Computed values

[HSE06+D3] triclinic sulfur dioxide in P1: calculated band-gap energy = 4.54 eV
[HSE06 hybrid DFT] hexagonal Sc₂AsTe in P6₃/mmc: calculated band-gap energy = 0.00 eV
[r2SCAN meta-GGA] rhombohedral tungsten(III) chloride in R3̄c (remark: doubtful: a missing or small moment may come from starting with too little spin, or none): calculated band-gap energy = 0.00 eV
[vdW-DF-cx] monoclinic ordered In₀.₆₂₅Al₀.₃₇₅P in Cm, keeping the In₅Al₃As₈ lattice: calculated band-gap energy = 0.77 eV
[DSH] orthorhombic Mg₃Hf₂TiIr₃Al₃ in Imm2: calculated band-gap energy = 1.33 eV
[WC] trigonal BaInAlGe₂ in P3m1: calculated band-gap energy = 0.00 eV
[DFT (PBEsol)] cubic PdCuSn₂ in Fm3̄m: calculated band-gap energy = 0.00 eV
[HSE06 hybrid DFT] monoclinic TiGe₃O₈ in C2/m: calculated band-gap energy = 3.60 eV
[DFT-LDA] HfZr3O in Pm-3m: calculated band-gap energy = 0.00 eV
[BLYP] cubic ordered In₀.₂₅Al₀.₇₅Sb in P4̄3m: calculated band-gap energy = 0.35 eV
[vdW-DF-C09] chalcopyrite silver aluminum sulfide, +1% [001] uniaxial strain: calculated band-gap energy = 2.06 eV [expt.: unstrained AgAlS2 (chalcopyrite, I-42d): band gap 3.13 eV]
[B3PW91] trigonal SnSi₅ in P3m1, biaxially strained by +3% in the (0001) plane, cell otherwise fixed: calculated band-gap energy = 1.23 eV